Antisite Sr on the Sn sublattice in tetragonal SrSnO3 was studied in r2SCAN with HSE06 band edges (remark: further charges may be stable), where its unpaired-spin count for q = 0 equals 0.00, its unpaired-spin count for q = -1 equals 1 and its unpaired-spin count for q = -2 equals 0.00.

Within r2SCAN, the (100) facet of BiSc2IrO8 (space group Cmmm) (O-terminated, with O beneath) is found to have a perpendicular relaxation of the outermost oxygen atoms away from the slab's central plane of -0.12 Å.

The (10-10) facet of ordered ZrSb0.5P0.5 (space group P6_3/mmc) (terminated by Sb (out of Zr2Sb), with 2 Zr (out of Zr2Sb) and 2 P beneath) was studied in r2SCAN, where its perpendicular relaxation of the outermost antimony atoms away from the slab's central plane equals 0.10 Å.

The (100) facet of Ni5Ge (space group C2/m) (NiGe-terminated, with 2 Ni beneath) was studied in r2SCAN, where its vacuum work function equals 4.63 eV.

Within r2SCAN+U, the (010) facet of Cs2Mn(SO4)2·6H2O (space group P2_1/c) (O-terminated, with OH beneath) is found to have a perpendicular relaxation of the outermost oxygen atoms away from the slab's central plane of -0.02 Å.

Within r2SCAN with HSE06 band edges, a substitutional P impurity at the Dy site in cubic Dy2O3 (24d site (0.28, 0, 0.25), growth conditions most favorable to the defect) (remark: further charges may be stable) is found to have a formation energy at the VBM for charge state +2 of -3.84 eV, a formation energy at the VBM for charge state +1 of 0.68 eV and a formation energy at the VBM for charge state 0 of 3.52 eV.

Within HSE06, the (10-11) facet of Ba4RhO6 (space group R-3c) (O-terminated, with 2 Ba beneath, from the bulk band edges) is found to have an electron affinity of 1.50 eV.

Within r2SCAN+U, the (001) facet of Y4MgV3O12 (space group P-1) (terminated by 0.5 O (out of 2 O), with Y2O2, 2 O and 2 V beneath, from the bulk band edges) is found to have an electron affinity of 3.40 eV.

A substitutional F impurity at the Te site in InGeTe3 (space group R-3) (at the chemical potential limit most favorable to the defect) was studied in r2SCAN+rVV10 with HSE06 band edges, where its formation energy at the VBM for charge state +1 equals 0.38 eV and its formation energy at the VBM for charge state -1 equals 1.73 eV.

The S self-interstitial in HfS2 (space group R-3m) was studied in DD-RSH-CAM, where its (+2/0) CTL above the VBM equals 0.66 eV, its (+2/0) CTL below the CBM equals 1.39 eV, its (0/-2) CTL above the VBM equals 1.96 eV and its (0/-2) CTL below the CBM equals 0.10 eV.

The (0001) facet of K2Pb(OH)6 (space group R-3) (terminated by 3 H, with 3 O beneath, from the bulk band edges) was studied in HSE06, where its electron affinity equals 2.53 eV.

The (10-11) facet of SrMgCoF6 (space group P-31c) (terminated by F (out of SrF2), with Co and F beneath, from the bulk band edges) was studied in HSE06, where its IP equals 7.17 eV.

The (001) facet of La5Zn2Sn (space group I4/mcm) (terminated by 2 La, with LaZn2 beneath) was studied in r2SCAN, where its vacuum work function equals 2.65 eV.

Within r2SCAN, the random-alloy phase of Sc0.233Y0.767Ge (space group Cmcm) is found to have a cell volume per atom of 21.9 Å3/atom.

Within r2SCAN, the (010) surface of SrMg4Ga (space group Cmcm) (ending in half a plane of Mg over Mg) is found to have a surface energy γ of 0.71 J m⁻².

Within r2SCAN with HSE06 band edges, a Pt vacancy in PtS (space group P4_2/m) (Wyckoff site 2e at 0, 0, 0.25, growth conditions giving the lowest defect formation energy) is found to have a ΔHf (EF = E_VBM + Eg/2) of 1.57 eV.

Within r2SCAN with HSE06 band edges, Mg on Na's site in Na4AgF5 (space group Immm) (site 4i at 0 0 0.2, in the growth that favours it most) (remark: further charges may be stable) is found to have a formation energy at the VBM for charge state +1 of 0.09 eV.

As2Te3O11 (space group P-1) was studied in HSE06, where its calculated electronic band gap of a single layer equals 5.09 eV.

A substitutional Si impurity at the As site in KAsF6 (space group R-3m) was studied in r2SCAN with HSE06 band edges (remark: further charges may be stable), where its (0/-1) CTL above the VBM equals 3.96 eV and its (0/-1) CTL below the CBM equals 4.00 eV.

The (20-1) facet of β-V4As3 (terminated by half a layer of V, with VAs beneath) was studied in r2SCAN, where its V magnetic moment (topmost sites, within atomic spheres) equals 2.28 μ_B.

Within r2SCAN, a random alloy of Zr2NiP1.5As0.5 (space group P63/mmc) is found to have a cell volume per atom of 16.4 Å3/atom.

Within r2SCAN+rVV10, CaLaRh (space group R-3m) is found to have a formation energy per atom of -0.42 eV per atom.

Within HSE06, Si on Zn's site in Ag2ZnSiS4 (space group Pc) (remark: further charges may be stable) is found to have a (+2/0) CTL above the VBM of 1.47 eV and a (+2/0) CTL below the CBM of 1.49 eV.

Dilute-limit Sr incorporation in Heusler Co2FeSi was studied in r2SCAN (remark: it replaces Fe), where its dissolution energy at saturation equals 4.39 eV and its relaxation volume ΔV_rel equals 14.9 Å³ per solute atom.

Within r2SCAN with HSE06 band edges, a Ca vacancy in okayamalite (Ca2SiB2O7) (at the chemical potential limit most favorable to the defect) is found to have a formation energy at the VBM for charge state +2 of 2.21 eV, a formation energy at the VBM for charge state -1 of 5.21 eV and a formation energy at the VBM for charge state -2 of 8.09 eV.

Cu2P8Se3Br2 (space group Pbcm) was studied in r2SCAN+rVV10, where its monolayer thickness excluding van der Waals radii equals 8.14 Å, its interlayer distance in the bulk crystal equals 8.74 Å and its closest interlayer contact distance equals 3.38 Å.

The (101) surface of Hf2NiRuSb2 (space group I-42d) (ending in half a plane of HfSb over Ru, HfSb and Ni) was studied in r2SCAN, where its vacuum work function equals 3.84 eV.

Within HSE06, a vacancy of Zr next to interstitial H in HfZrO4 (space group Pc) (an ordered alloy) (remark: v_Zr–H_i(-5) may not be converged) is found to have a (-3/-5) CTL above the VBM of 5.08 eV and a (-3/-5) CTL below the CBM of 0.50 eV.

The (100) surface of Cu2Sb-type MnAlGe (space group P4/nmm) (ending in MnAlGe over MnAlGe) was studied in r2SCAN, where its perpendicular relaxation of the outermost manganese atoms away from the slab's central plane equals 0.05 Å, its perpendicular relaxation of the outermost aluminum atoms away from the slab's central plane equals -0.02 Å and its perpendicular relaxation of the outermost germanium atoms away from the slab's central plane equals 0.18 Å.

W on Nb's site in Mg2NbN3 (space group C2/c) (in the growth that favours it most) was studied in r2SCAN with HSE06 band edges (remark: further charges may be stable), where its formation energy at the VBM for charge state +1 equals -1.28 eV.

The (12-2) surface of Li2CuW2O8 (space group P-1) (ending in O (out of LiO4) over LiO4, CuW2, LiO3 (out of LiO4) and LiO4, from the bulk band edges) was studied in r2SCAN, where its IP equals 7.83 eV.

Within r2SCAN, the (0001) facet of ScZn2 (space group P6_3/mmc) (Sc-terminated, with Zn beneath and, on the other side, terminated by 3 Zn, with Sc beneath) is found to have a mean E_surf of 1.51 J m⁻² and an average isotropic surface stress (positive = tensile) of 1.2 N/m.